Calculated properties

crystal; system; functional; remark; result
amorphous mixed oxide of indium, gallium and zinc in the atomic proportions 4:1:1; "In atom (bonded to 6 O; 3.66 Å from the defect) at an O vacancy holding one H (charge -1; as H on metal; the missing O was bonded to 4 In; nearest metals In at 1.6 Å, In at 2.0 Å, In at 2.3 Å, In at 2.7 Å and In at 3.8 Å)"; LAK on r²SCAN geometries; "such values missed their lab check, which had only other elements; a learned potential made the glass; it may ionize in a larger cell; metals trap two of the electrons, and in HSE06 such forms are almost never as stable as charge +1"; ¹¹⁵In NQCC (C_Q) 146 MHz
zinc-blende-type ZnO alloyed with Li and Sc at cation fractions of 8.33% and 8.33%, respectively; relaxed lattice parameters and positions (zero stress), one Zn40Li4Sc4O48 SQS, no configurational averaging; r²SCAN+rVV10; -; "effective coordination number of O 4.0; average length of bonds to O 1.968 Å"
the aqueous cleavage of the Si-Si bond of SiF3-SiH2CH3 (a cluster model of carbon-doped silicon) by OH⁻; 3 further explicit waters, etchant at 1 mol/L, associative path; LC-ωPBE-D3(BJ)/SMD//B3LYP-D4; "this method missed its lab check; the change with temperature is unreliable"; log10 of the per-bond transition state theory rate in s⁻¹ at 80 °C in 1 M etchant -4.2
alpha-gallium(III) nitride; defect pair of Si on the Ga site and the Ga vacancy (SiGa–VGa), charge -1, C1 symmetry, local vibrational mode: the 5th highest of 6 found about its light atoms, in a phonon gap; DFT-r2SCAN; "its lab check passed, but had no case like this; the defect has a further local mode, which wasn't calculated"; harmonic vibrational frequency shift on substituting ³⁰Si for the defect's ²⁸Si -5.8 1/cm
hydroxylated monoclinic HfO2(-111), with 2.3 terminal OH and 2.3 bridging OH per nm²; Si atom (bonded to 2 H, and to O and Hf of the surface) of intact adsorbed SiH2, coverage 0.76 per nm²; HSE06 ΔSCF on r²SCAN+rVV10 geometries; its lab check passed, but had no case like this; BE(Si 2p3/2) relative to E_vac of the surface prior to adsorption (single-line experimental calibration) 104.99 eV
a-InZnO (In:Zn = 1:1); "O atom (bonded to 4 In and 1 Zn; to 3 In and 1 Zn without the defect; 2.96 Å from the defect) at an O vacancy holding one H (charge -1; as H on metal; the missing O was bonded to 3 In; nearest metals In at 2.1 Å, In at 2.2 Å, In at 2.3 Å, Zn at 3.1 Å and Zn at 3.2 Å)"; DFT-r2SCAN; "not checked against measurements; a learned potential made the glass; it may ionize in a larger cell; metals trap two of the electrons, and in HSE06 such forms are almost never as stable as charge +1; without the cell's charged background, about 0.2 eV higher per unit of positive charge; with the core hole its sign may differ"; "ΔEB(O 1s, initial state) with respect to the pristine-film O average 0.15 eV; ΔEB(O 1s, initial state) with respect to the same site in the defect-free cell -0.14 eV"
penetration of atomic oxygen into the silicon-terminated (011) surface of IrSi; in the b < a < c setting, the least strongly adsorbed atom of 5.1 O atoms/nm² (4 atoms/cell), the others still on the surface, from the most stable site in the top 2.15 Å to the most stable site 2.15 to 4.3 Å below the surface; rev-vdW-DF2; "not checked against measurements; the layer reconstructs the surface, and other reconstructions may be lower; a whole plane shifted sideways, so it may depend on the slab's size; metastable, as a structure with another adatom moved lies lower; the saddle leads to a state with a displaced host atom; the saddle leads to a state with another adatom moved; not the effective barrier, as the route passes a lower minimum that would trap the atom"; saddle-point energy relative to the initial site, ZPE not included 1.44 eV
GaAs(110) slab with each top Ga terminated by a single OH and each top As by a single H; "F atom (in F5W; bonded to W; F-W 1.85 Å; one of 4 alike) of the adsorbed product of the step O-H* + WF6 → O-WF5* + HF, adsorbed at an areal density of 0.74/nm²"; r²SCAN on r²SCAN+rVV10 geometries; "the surface is metastable, as it has a lower form; the product may have lower forms"; "Bader effective charge of fluorine in the ground state -0.61 e; range of initial-state F 1s core-level shifts among like atoms (max − min) 0.19 eV"